Calculated properties

crystal; space group; method; result
In₂Ba₂O₅; Pmm2, no. 25; r2SCAN+SOC; "valence-band spin-splitting energy 0.00 meV; energy separation of the spin-split conduction bands 0.00 meV"
UK₂B₂O₇; C2/c, no. 15; r2SCAN+SOC; "valence-band spin-splitting energy 0.00 meV; valence-band spin-splitting coefficient α 0.00 eV Å; energy separation of the spin-split conduction bands 0.00 meV; coefficient α of the linear-in-k spin splitting in the conduction band 0.00 eV Å"
Tl₃KRb₄Cl₈; R-3m, no. 166; r2SCAN+SOC; "valence-band spin-splitting energy 0.00 meV; valence-band spin-splitting coefficient α 0.00 eV Å; energy separation of the spin-split conduction bands 0.00 meV; coefficient α of the linear-in-k spin splitting in the conduction band 0.00 eV Å"
Rb2CuAgH4; Fddd; r2SCAN+SOC; "valence-band spin-splitting energy 0.00 meV; valence-band spin-splitting coefficient α 0.00 eV Å; energy separation of the spin-split conduction bands 0.00 meV; coefficient α of the linear-in-k spin splitting in the conduction band 0.00 eV Å"
C2H8N2S2Zn2; Pbca; r2SCAN+SOC; "valence-band spin-splitting energy 0.00 meV; valence-band spin-splitting coefficient α 0.00 eV Å; energy separation of the spin-split conduction bands 0.00 meV; coefficient α of the linear-in-k spin splitting in the conduction band 0.00 eV Å"
Bi₂Ca₂Sr₂Se; I4/mmm, no. 139; r2SCAN+SOC; "valence-band spin-splitting energy 0.00 meV; valence-band spin-splitting coefficient α 0.00 eV Å; energy separation of the spin-split conduction bands 0.00 meV; coefficient α of the linear-in-k spin splitting in the conduction band 0.00 eV Å"
Ir₂SrP₂; P3₂21, no. 154; r2SCAN+SOC; "valence-band spin-splitting energy 75 meV; energy separation of the spin-split conduction bands 120 meV"
In3SCl7; P3m1; r2SCAN+SOC; "valence-band spin-splitting energy 3 meV; energy separation of the spin-split conduction bands 0.00 meV"
Ga₂SrI₆; R3, no. 146; r2SCAN+SOC; "valence-band spin-splitting energy 37 meV; valence-band spin-splitting coefficient α 0.23 eV Å; energy separation of the spin-split conduction bands 14 meV"
C25H24AgN8O3P; P1; r2SCAN+SOC; "valence-band spin-splitting energy 2 meV; energy separation of the spin-split conduction bands 0.00 meV"
Ta₂ScRb₃O₈; P-3m1, no. 164; r2SCAN+SOC; "valence-band spin-splitting energy 0.00 meV; valence-band spin-splitting coefficient α 0.00 eV Å; energy separation of the spin-split conduction bands 0.00 meV; coefficient α of the linear-in-k spin splitting in the conduction band 0.00 eV Å"
C₁₀H₁₄O; Cmc2₁, no. 36; r2SCAN+SOC; "valence-band spin-splitting energy 0.00 meV; energy separation of the spin-split conduction bands 0.00 meV"
Cs2NaInBr4; P2/m; r2SCAN+SOC; "valence-band spin-splitting energy 0.00 meV; valence-band spin-splitting coefficient α 0.00 eV Å; energy separation of the spin-split conduction bands 0.00 meV; coefficient α of the linear-in-k spin splitting in the conduction band 0.00 eV Å"
BiMg₃Sb; P-1, no. 2; r2SCAN+SOC; "valence-band spin-splitting energy 0.00 meV; valence-band spin-splitting coefficient α 0.00 eV Å; energy separation of the spin-split conduction bands 0.00 meV; coefficient α of the linear-in-k spin splitting in the conduction band 0.00 eV Å"
SbOF₃; Immm, no. 71; r2SCAN+SOC; "valence-band spin-splitting energy 0.00 meV; valence-band spin-splitting coefficient α 0.00 eV Å; energy separation of the spin-split conduction bands 0.00 meV; coefficient α of the linear-in-k spin splitting in the conduction band 0.00 eV Å"
Fr2NaTlCl6; Fm-3m; r2SCAN+SOC; "valence-band spin-splitting energy 0.00 meV; valence-band spin-splitting coefficient α 0.00 eV Å; energy separation of the spin-split conduction bands 0.00 meV; coefficient α of the linear-in-k spin splitting in the conduction band 0.00 eV Å"
AlNa₃P₃O₉N; P2₁3, no. 198; r2SCAN+SOC; "valence-band spin-splitting energy 0.00 meV; energy separation of the spin-split conduction bands 0.00 meV"
C₁₀H₁₁NO₄; P-1, no. 2; r2SCAN+SOC; "valence-band spin-splitting energy 0.00 meV; valence-band spin-splitting coefficient α 0.00 eV Å; energy separation of the spin-split conduction bands 0.00 meV; coefficient α of the linear-in-k spin splitting in the conduction band 0.00 eV Å"
SnNa₂GeP₂; P3m1, no. 156; r2SCAN+SOC; "valence-band spin-splitting energy 7 meV; energy separation of the spin-split conduction bands 24 meV"
C₇H₁₄INaO₆; C222₁, no. 20; r2SCAN+SOC; "valence-band spin-splitting energy 39 meV; energy separation of the spin-split conduction bands 0.00 meV"
Tl₂CsBrF₂; P2₁/m, no. 11; r2SCAN+SOC; "valence-band spin-splitting energy 0.00 meV; valence-band spin-splitting coefficient α 0.00 eV Å; energy separation of the spin-split conduction bands 0.00 meV; coefficient α of the linear-in-k spin splitting in the conduction band 0.00 eV Å"
BiMg₂O₆P; Pnma, no. 62; r2SCAN+SOC; "valence-band spin-splitting energy 0.00 meV; valence-band spin-splitting coefficient α 0.00 eV Å; energy separation of the spin-split conduction bands 0.00 meV; coefficient α of the linear-in-k spin splitting in the conduction band 0.00 eV Å"
HfCs₂Cl₈; C2/m, no. 12; r2SCAN+SOC; "valence-band spin-splitting energy 0.00 meV; valence-band spin-splitting coefficient α 0.00 eV Å; energy separation of the spin-split conduction bands 0.00 meV; coefficient α of the linear-in-k spin splitting in the conduction band 0.00 eV Å"
K₂ZrB₂O₆; R-3m, no. 166; r2SCAN+SOC; "valence-band spin-splitting energy 0.00 meV; valence-band spin-splitting coefficient α 0.00 eV Å; energy separation of the spin-split conduction bands 0.00 meV; coefficient α of the linear-in-k spin splitting in the conduction band 0.00 eV Å"